Formula & Space group & System & Theory & Remark & Density of states N(E) averaged over approximately E_F ± 0.4 eV [states/eV per atom] \\
\hline
W & Im-3m & neutral H interstitial, 32-atom cell & revTPSS & - & 0.466 \\
SnGe & No. 164 & neutral vacant germanium site (next to 1 Ge and 3 Sn), 32-atom cell & GGA-PBEsol & - & 0.231 \\
Ti3NbCN3 & R3m & Bi substituting for Ti (site 1 of 3), 1 in 12 & r2SCAN meta-GGA & - & 0.379 \\
Zr2Pb2Se5S & No. 6 & - & rev-vdW-DF2 & doubtful: the average over energy may be far from the value at the Fermi level itself, and can even change the other way & 0.258 \\
MoTiN2 & No. 187 & neutral titanium-on-molybdenum antisite defect, 36-atom cell & r2SCAN+rVV10 & - & 0.321 \\
VWGe2Si2 & Amm2 & - & GGA-PBE & - & 0.352 \\
TiSi & No. 65 & - & optB88-vdW & - & 0.585 \\
Sn3Ge2Si & No. 156 & phosphorus at the germanium position (next to 4 Sn), 12.5% P & GGA-PBE & - & 0.145 \\